Computed values

dissociation of gaseous IrF2Cl⁺ into IrF2 and Cl⁺ / ωB97M-V//ωB97X-D3(BJ) (remark: not checked against measurements; a ground state's spin is unsure) / D(0 K) 4.88 eV
clean copper (111) surface, inhibitor layer of 1,3-diisopropylimidazol-2-ylidene (bound by IiPr → IiPr*), simulation cell cross-section 1.48 nm² / r2SCAN+rVV10 (remark: this method missed its lab check on layers' densities and losses) / saturation coverage, until sites run out or further molecules gain over 0.5 eV less than the first 1.3 molecules per nm²
a 5-atom Sb cluster on graphene, lowest form found, unreacted with the surface / r2SCAN+rVV10 (remark: this method missed its lab check) / binding energy per atom relative to isolated adatoms (positive = bound) 2.06 eV / energy to remove one atom from the cluster as an isolated adatom 1.44 eV / cluster binding energy per atom with respect to atoms in vacuum (> 0 if bound) 2.23 eV / energy required to break up into separate 3- and 2-atom clusters on the surface 2.33 eV
rutile TiO2 with 2 Al_Ti and 1 V_O per 8-f.u. cell, lowest arrangement found, (110) film strained 50% of the way to the lattice of MoO2, space group Cm, the ideal rutile cell's axes a ≤ b, single domain at 0 K and fixed strain / DFT (LDA) (remark: the same calculation in r2SCAN+rVV10 missed its lab check; the cell is polar, so this may be a frozen ferroelectric's response; undoped rutile TiO2 comes out much too soft) / minimum principal static relative permittivity 43.1 / intermediate principal static dielectric constant 51.7 / highest principal value of the static permittivity tensor 102